| crystal | symmetry | case | method | remark | result |
|---|---|---|---|---|---|
| tetragonal MnCoNi₆ | #123 | - | GGA-PBE | - | near-Fermi-level density of states (DOS, window half-width ≈ 0.4 eV) 1.193 states/eV per atom; spin polarisation near the Fermi level -50.21 %; maximum atom-resolved spin moment 3.361 μ_B |
| trigonal ThRhGa | #157 | neutral Th_Rh (next to 6 Ga and 3 Th), 27-atom cell | r2SCAN+SOC | - | near-Fermi-level density of states (DOS, window half-width ≈ 0.4 eV) 0.590 states/eV per atom |
| triclinic ordered Hf₀.₅Zr₀.₅N | #2 | - | rev-vdW-DF2 | - | near-Fermi-level density of states (DOS, window half-width ≈ 0.4 eV) 0.320 states/eV per atom |
| tetragonal Fe₂Co₆PdPtNi₆ | #121 | - | GGA-PBEsol | - | near-Fermi-level density of states (DOS, window half-width ≈ 0.4 eV) 1.094 states/eV per atom; spin polarisation near the Fermi level -57.04 %; maximum atom-resolved spin moment 2.630 μ_B; mixing energy relative to FeCo₃PtNi₃ and FeCo₃PdNi₃ in the P4̄m2 structure -2.113 meV per atom |
| tetragonal MoGeSi | #107 | neutral Va_Mo, 27-atom cell | DFT-LDA | - | near-Fermi-level density of states (DOS, window half-width ≈ 0.4 eV) 0.183 states/eV per atom |
| trigonal GaAlNAs | #156 | - | PBE+D3 | - | near-Fermi-level density of states (DOS, window half-width ≈ 0.4 eV) 0.108 states/eV per atom |
| trigonal WRuSi | #157 | - | GGA-PBEsol | doubtful: the average over energy may be far from the value at the Fermi level itself, and can even change the other way | near-Fermi-level density of states (DOS, window half-width ≈ 0.4 eV) 0.836 states/eV per atom |
| hexagonal ordered Ti₂Ga₀.₅Al₀.₅C | #187 | neutral Va_Ga, 32-atom cell | PW91 | - | near-Fermi-level density of states (DOS, window half-width ≈ 0.4 eV) 0.486 states/eV per atom |
| monoclinic Pt₄Pd | #12 | Ni_Pt (next to 2 Pd and 10 Pt), under +0.5% of biaxial strain in the (001) plane ({311} on the underlying cubic axes), 8.33% Ni | GGA-PBEsol | - | near-Fermi-level density of states (DOS, window half-width ≈ 0.4 eV) 1.490 states/eV per atom; spin polarisation near the Fermi level -10.48 %; total magnetization of the cell 2.216 μ_B; maximum atom-resolved spin moment 0.776 μ_B |
| YRu3B2 | P6/mmm | neutral B vacancy, 36-atom cell | GGA-PBEsol | - | near-Fermi-level density of states (DOS, window half-width ≈ 0.4 eV) 0.737 states/eV per atom |
| YCo2Ge2 | I4/mmm | neutral Y vacancy, 25-atom cell | GGA-PBEsol | doubtful: the average over energy may be far from the value at the Fermi level itself, and can even change the other way | near-Fermi-level density of states (DOS, window half-width ≈ 0.4 eV) 0.649 states/eV per atom |
| monoclinic ordered Hf₀.₅Zr₀.₅Se₁.₅Te₀.₅ | #6 | Nb_Zr, 1 in 4 | r2SCAN+D3(BJ) | doubtful | near-Fermi-level density of states (DOS, window half-width ≈ 0.4 eV) 0.238 states/eV per atom |
| triclinic TiNbCN | #2 | neutral Ti_Nb, 32-atom cell | r2SCAN+SOC | - | near-Fermi-level density of states (DOS, window half-width ≈ 0.4 eV) 0.339 states/eV per atom |
| tetragonal TiMoN | #109 | Bi_Mo, 10% Bi | GGA-PBEsol | - | near-Fermi-level density of states (DOS, window half-width ≈ 0.4 eV) 0.680 states/eV per atom |
| β1-Cu3Al | Fm-3m | neutral Al vacancy, 32-atom cell | r2SCAN+D3(BJ)-ATM | - | near-Fermi-level density of states (DOS, window half-width ≈ 0.4 eV) 0.257 states/eV per atom |
| orthorhombic IrWO₅ | #38 | - | GGA-PBE | - | near-Fermi-level density of states (DOS, window half-width ≈ 0.4 eV) 0.288 states/eV per atom |
| hexagonal Zr₆CuBi₂ | #189 | Hf_Zr (11-fold site), 8.33% Hf | GGA-PBE | - | near-Fermi-level density of states (DOS, window half-width ≈ 0.4 eV) 0.805 states/eV per atom |
| NbWS3Se | P3m1 | Bi substituting for Nb, 1 in 4 | PBE+D3(BJ) | - | near-Fermi-level density of states (DOS, window half-width ≈ 0.4 eV) 0.279 states/eV per atom |
| cubic TaWMoRu | #216 | - | GGA-PBEsol | - | near-Fermi-level density of states (DOS, window half-width ≈ 0.4 eV) 0.753 states/eV per atom |
| Ca2Cd6SiGe | P4mm | - | r2SCAN meta-GGA | - | near-Fermi-level density of states (DOS, window half-width ≈ 0.4 eV) 0.355 states/eV per atom |
| monoclinic Hf₃Ti₂MoN₆ | #6 | - | AM05 | - | near-Fermi-level density of states (DOS, window half-width ≈ 0.4 eV) 0.370 states/eV per atom |
| rhombohedral NiCoO₂ | #166 | - | TPSS | - | near-Fermi-level density of states (DOS, window half-width ≈ 0.4 eV) 0.463 states/eV per atom |
| trigonal Ti₃Cr₃Al₂C₄ | #156 | Nb_Ti (site 3 of 3), 16.7% Nb | GGA-PBE | - | near-Fermi-level density of states (DOS, window half-width ≈ 0.4 eV) 0.628 states/eV per atom; spin polarisation near the Fermi level 28.96 %; total magnetization of the cell 6.434 μ_B; maximum atom-resolved spin moment 1.486 μ_B |
| trigonal PbCdSnTe₃ | #156 | neutral Sn_Te (next to 3 Pb and 3 Sn), 24-atom cell | r2SCAN meta-GGA | - | near-Fermi-level density of states (DOS, window half-width ≈ 0.4 eV) 0.286 states/eV per atom |
| orthorhombic Sr₂GaAl₂Ge | #25 | Zn_Ga, 1 in 4 | GGA-PBEsol | - | near-Fermi-level density of states (DOS, window half-width ≈ 0.4 eV) 0.435 states/eV per atom |
| orthorhombic WMoC | #18 | neutral Va_W, 24-atom cell | r2SCAN meta-GGA | - | near-Fermi-level density of states (DOS, window half-width ≈ 0.4 eV) 0.478 states/eV per atom |
| hexagonal WTaS₄ | #187 | neutral Va_Ta, 24-atom cell | DFT-LDA | - | near-Fermi-level density of states (DOS, window half-width ≈ 0.4 eV) 0.280 states/eV per atom |
| tetragonal NiFe | #99 | Al_Fe (site 1 of 4), 12.5% Al | GGA-PBE | - | near-Fermi-level density of states (DOS, window half-width ≈ 0.4 eV) 0.900 states/eV per atom; spin polarisation near the Fermi level -42.99 %; total magnetization of the cell 22.08 μ_B; maximum atom-resolved spin moment 2.660 μ_B |
| cubic Li₃Pb | #225 | neutral Va_Pb, 32-atom cell | GGA-PBEsol | - | near-Fermi-level density of states (DOS, window half-width ≈ 0.4 eV) 0.326 states/eV per atom |
| FeB-type TiSi | #62 | Bi_Si, 25% Bi | LAK | - | near-Fermi-level density of states (DOS, window half-width ≈ 0.4 eV) 0.471 states/eV per atom |
| tetragonal RuRhAl₂ | #123 | neutral Va_Ru, 32-atom cell | r2SCAN meta-GGA | doubtful | near-Fermi-level density of states (DOS, window half-width ≈ 0.4 eV) 0.332 states/eV per atom |
| antiperovskite La₃InC | - | - | PBE+SOC | - | near-Fermi-level density of states (DOS, window half-width ≈ 0.4 eV) 0.744 states/eV per atom |